Compound & Symmetry & Case & Method & Remark & Result \\
\hline
RuH$_2$* + H* -> RuH* + H$_2$* on Ru (0001) & - & - & optB88-vdW//rev-vdW-DF2 & this method puts whole depositions too far uphill & energy change of the surface reaction, each species adsorbed on its own 0.56 eV \\
amorphous InGaZnO4 (cooled at 270 K/ps) & - & O atom (neighbours Ga at 1.82 Å (which has 4 O), In at 2.02 Å (5 O), Zn at 2.05 Å (4 O); 2.55 Å from the defect) at interstitial H (charge -1; as H on metal; nearest metals Zn at 1.7 Å, In at 2.0 Å, Zn at 2.1 Å, Ga at 2.7 Å and Ga at 3.4 Å) & r2SCAN & not checked against measurements; a learned potential made the glass; usually not the lowest form at this charge; without the cell's charged background, about 0.2 eV higher per unit of positive charge; with the core hole its sign may differ & O 1s XPS binding energy shift (initial-state approximation) referenced to the mean of all O sites in the defect-free film -0.12 eV; change in the atom's initial-state O 1s binding energy on introducing the defect -0.29 eV \\
NbO(NH$_2$)$_2$⁺ formation via neutral loss of NH$_2$ from NbO(NH$_2$)$_3$⁺ in the gas phase & - & - & ωB97M-V//ωB97X-D3(BJ) & not checked against measurements & dissociation energy D_0 2.26 eV \\
amorphous In-Ga-Zn oxide (In:Ga:Zn = 3:1:2) & - & O atom (bonded to 1 In and 2 Zn at 1.92 to 2.12 Å), defect-free, quenched sample 3 & r2SCAN with semicore states & such values missed their lab check; a learned potential made the glass & C_Q (e²qQ/h) of ¹⁷O 2.61 MHz \\
indium nitride (InN) & #186 & I$_2$ stacking fault on (0001), under 3% tensile strain along the plane's normal, counting the work against that constant stress & r2SCAN & not checked against measurements & planar fault energy 61.3 mJ/m² \\
α-alumina & - & point defect Ir$_{Al}$, net spin 0 μB at charge 0 and 1 μB at charge -1 & HSE06 & such values missed their lab check & emission FWHM at 0 K for hole capture in charge state -1 0.81 eV \\
α-cristobalite SiO$_2$(101) surface with a single-silanol density of 4.9 nm⁻² & - & reaction O-H* + AlMe2Cl → O-AlMeCl* + CH4 (first ligand exchange), 1.63 nm² cell & transition-state theory on r2SCAN+rVV10 & this method missed its lab check on barriers & log10 of the rate coefficient in s⁻¹ for crossing the barrier out of the adsorbed state at 100 °C 5.7; log10 of the rate coefficient in s⁻¹ for crossing the barrier out of the adsorbed state at 200 °C 7.4; log10 of the rate coefficient in s⁻¹ for crossing the barrier out of the adsorbed state at 300 °C 8.4; log10 of the rate coefficient in s⁻¹ for crossing the barrier out of the adsorbed state at 400 °C 9.2 \\
electron-induced dipolar dissociation of gaseous HfI$_2$ into I⁻ and HfI⁺ & - & - & ωB97M-V//ωB97X-D3(BJ) & not checked against measurements; spin-contaminated & reaction threshold energy from thermochemistry at 0 K 7.64 eV \\
the gas-phase dissociative ionization e⁻ + SnI4 → SnI3⁺ + I + 2 e⁻ & - & - & ωB97M-V//ωB97X-D3(BJ) & not checked against measurements & reaction threshold energy from thermochemistry at 0 K 9.94 eV \\
bare (110) face of tungsten & - & reaction [C2H3O2]* + MoF6 → F* + [C2H3O2]MoF5* at a full inhibitor layer of acetic acid (bound by AcOH → C2H3O2* + ½ H2; 7.4 per nm²), less one molecule per cell,, 1.48 nm² cell & optB88-vdW//r2SCAN+rVV10 & not checked against measurements; from a constrained structure, not a true saddle; its electronic state is in doubt; the adsorbed precursor is ionized, so this holds only at about one per cell & transition-state energy relative to the adsorbed state 3.07 eV \\
amorphous Ga2O3 & - & Ga atom (bonded to 4 O; 3.89 Å from the defect) at an O vacancy holding one H (charge +1; as H on metal; the missing O was bonded to 3 Ga; nearest metals Ga at 1.9 Å, Ga at 2.2 Å, Ga at 2.3 Å, Ga at 3.3 Å and Ga at 3.7 Å) & r2SCAN & such values missed their lab check; a learned potential made the glass & nuclear quadrupole coupling constant C_Q of ⁷¹Ga 25.2 MHz; quadrupolar asymmetry 0.53 \\
gaseous HfCl2(OEt) & - & name: dichloro(ethoxo)hafnium & ωB97X-D3(BJ) & - & Hf(center)–Cl(ligand) distance 2.353 Å; distance between the hafnium and oxygen atoms 1.886 Å; Cl–Hf–Cl angle 124 °; angle subtended at Hf by Cl and O 118 ° \\
dimolybdenum nitride (Mo$_2$N) & #141 & isolated [001] nanowire with a diameter of 0.59 nm, made, 18 atoms per repeat, as Mo12N6, 300 K, current along the wire & r2SCAN & not checked against measurements; gapped, so only thermal carriers conduct and the value is very unsure & Sharvin conductance 0.0381 G₀; ballistic conductance per unit cross-sectional area 0.0109 ×10¹⁵ S/m²; conductance per unit cross section relative to bulk in the ballistic limit 0.0127; σ/σ$_{bulk}$ in the constant relaxation time approximation with τ = τ$_{bulk}$ 0.0051 \\
amorphous In-Ga-Zn oxide (In:Ga:Zn = 1:3:6) & - & O atom (bonded to 3 Ga and 1 Zn; 3.14 Å from the defect) at an O vacancy holding one H (charge +1; as H on metal; the missing O was bonded to 1 Ga and 3 Zn; nearest metals Zn at 1.8 Å, Zn at 1.9 Å, Zn at 2.3 Å, Ga at 2.8 Å and Zn at 3.3 Å) & r2SCAN & such values missed their lab check; a learned potential made the glass & C_Q (e²qQ/h) of ¹⁷O 1.61 MHz; quadrupolar asymmetry 0.20 \\
ordered Hf$_{0.5}$Zr$_{0.5}$O$_2$ & #4 & point defect N$_{O}$, an ordered alloy, on the 2a site with 2 Zr + 1 Hf + 1 O neighbours at a mean 2.21 Å & DD-RSH-CAM & this method missed its lab check on levels & ZPL (e⁻ capture at q = 0) 3.81 eV; reorganisation energy λ for electron capture by a centre of charge 0 1.28 eV; average phonon energy for electron capture in charge state 0 55 meV; S (Huang–Rhys, lower bound) for e⁻ capture at q = 0 23.1; classical barrier for nonradiative electron capture in the 0 charge state 1.25 eV; PL band maximum ħω_max for radiative capture of a CBM electron in charge state 0 2.53 eV \\
*AlH$_3$Br + *ScBr$_2$ → *AlH$_2$Br + *ScHBr$_2$ on the mixed Al/Sc-terminated Al$_3$Sc(111) surface & - & - & rev-vdW-DF2 & this method puts whole depositions too far uphill & energy change of the surface reaction, each species adsorbed on its own -0.37 eV \\